Simulation summary

AgCu$_2$SbTe$_4$ (space group I-42m, No. 121); r²SCAN+rVV10; energy width of the hyperbolic regime 0.00 eV; chroma C* 7; L* 70; colour coordinate a* -2; yellowness (b*) 7; total solar absorptance of a smooth, flat surface 62 %
CuAl2-type FeSn$_2$; DFT-r2SCAN; energy width of the hyperbolic regime 0.00 eV; chroma C* 3; L* 84; colour coordinate a* 0.00; yellowness (b*) -3; lowest principal plasma energy 2.59 eV
Sr3Mg2Sb4 (space group C2/m); r²SCAN+rVV10; energy width of the hyperbolic regime 0.09 eV; chroma C* 5; L* 66.5; colour coordinate a* -1; yellowness (b*) -5; total solar absorptance of a smooth, flat surface 68 %
δ-NbNi$_3$; DFT-r2SCAN; energy width of the hyperbolic regime 0.00 eV; chroma C* 1; L* 81; colour coordinate a* -1; yellowness (b*) -1; lowest principal plasma energy 2.79 eV
MnCo8 (space group I4/mmm); DFT-r2SCAN; energy width of the hyperbolic regime 0.00 eV; chroma C* 5; L* 83; colour coordinate a* 1; yellowness (b*) 5; lowest principal plasma energy 6.13 eV
Fe$_5$Sn$_2$B (space group I4/mcm, No. 140); DFT-r2SCAN; energy width of the hyperbolic regime 0.00 eV; chroma C* 7; L* 81; colour coordinate a* 1; yellowness (b*) 6; lowest principal plasma energy 3.52 eV
Nb7Mo5 (space group Cmmm); DFT-r2SCAN; energy width of the hyperbolic regime 0.00 eV; chroma C* 0.0; L* 82; colour coordinate a* 0.00; yellowness (b*) 0.0; lowest principal plasma energy 6.60 eV
Ta$_2$Si (space group Pnma, No. 62); r²SCAN+rVV10; energy width of the hyperbolic regime 0.00 eV; chroma C* 3; L* 78; colour coordinate a* -1; yellowness (b*) 3; lowest principal plasma energy 3.00 eV